Task: estimate the optB88-vdW//r²SCAN+rVV10 result for the reaction MoCl5 → MoCl4* + Cl* on bare Ru(0001) (1.01 nm² cell) (remark: not checked against measurements).
Answer: reaction energy (from the separated reactants to the adsorbed products, with the surface annealed) -5.75 eV

Q: What does RPBE//rev-vdW-DF2 give for SiH3F* → SiH2F* + H* on the Si-terminated NbSi2(10-12) surface (remark: not checked against measurements)?
A: The reaction energy (each species adsorbed separately) is -0.35 eV.

Task: estimate the RPBE//rev-vdW-DF2 result for the reaction Rh(EtCp)(cod)* → Rh(EtCp)* + cod* on Rh(111) (cod: 1,5-cyclooctadiene) (remark: this method puts whole depositions too far uphill).
Answer: reaction energy (each species adsorbed separately) -0.60 eV

Task: estimate the r²SCAN+rVV10//rev-vdW-DF2 result for the reaction Me-amd* + O* → CH3NC(CH3)NCH2* + OH* on Ni(111) (Me-amd: N,N'-dimethylacetamidinate) (remark: not checked against measurements).
Answer: reaction energy (each species adsorbed separately) -0.07 eV

Q: What does optB88-vdW//rev-vdW-DF2 give for the decomposition of surface-bound B2 to 2 surface-bound boron atoms on the Mo(321) facet (remark: not checked against measurements)?
A: The reaction energy (each species adsorbed separately) is 0.15 eV.

Task: estimate the RPBE//rev-vdW-DF2 result for the reaction Ti(N(CH3)2)2Cl2* + SiH3* → Ti(N(CH3)2)2Cl* + SiH3Cl* on Si-terminated C54-TiSi2(111) (remark: this method puts whole depositions too far uphill; a pose with a barely broken bond is lower).
Answer: reaction energy (each species adsorbed separately) 0.41 eV

Q: What does rev-vdW-DF2 give for scission of surface-bound CH3NCH(O)O into surface-bound CH3N and HCOO on Cu(111) (remark: not checked against measurements)?
A: The reaction energy (each species adsorbed separately) is -1.12 eV.

Q: What does PBE0-D3(BJ) on r²SCAN+rVV10 geometries give for the reaction Mg-O + HF → Mg-F + H-O of one molecule with one Mg-O bond in amorphous MgSiO3 network (at one 2.03 Å bond picked as typical, with the attacked Mg bonded to 5 O, and the leaving O to 1 Si and 2 Mg at angles of 121° and 124° to the bond) (remark: the same calculation in r2SCAN+rVV10 missed its lab check on reaction energies; a learned potential made the glass; other bonds change too; the search is unsure in glasses with a metal; the molecule falls apart with no barrier; the attacked bond doesn't fully break)?
A: The reaction energy (from the free gas and the empty glass, negative if favourable) is -0.57 eV.

Q: What does r²SCAN+rVV10//rev-vdW-DF2 give for the reaction RhCl(PF3)* → RhCl* + PF3* on Si-terminated MnP-type RhSi(011) (axes b < a < c) (remark: this method puts whole depositions too far uphill)?
A: The reaction energy (each species adsorbed separately) is 0.57 eV.

Q: What does optB88-vdW//rev-vdW-DF2 give for dissociation of adsorbed CH3CH(CH3)CH3 into adsorbed CH3CH(CH2)CH3 and an adsorbed H atom on Al-terminated γ-TiAl(110) (remark: not checked against measurements)?
A: The reaction energy (each species adsorbed separately) is 0.22 eV.

Q: What does optB88-vdW//rev-vdW-DF2 give for the reaction Ir(acac)(CO)2* → Ir(CH3C(O)CHC(CH2)O)(CO)2* + H* on Si-terminated IrSi(011) (axes b < a < c) (acac: acetylacetonate) (remark: this method puts whole depositions too far uphill; a bond is so stretched that an adsorbate may be little more than its pieces)?
A: The reaction energy (each species adsorbed separately) is -0.24 eV.

Q: What does r²SCAN+rVV10//rev-vdW-DF2 give for the elementary step Co(CH2CHCH)* → Co* + CH2CHCH* on the Si-terminated CoSi2(111) slab (remark: this method puts whole depositions too far uphill)?
A: The reaction energy (each species adsorbed separately) is -0.27 eV.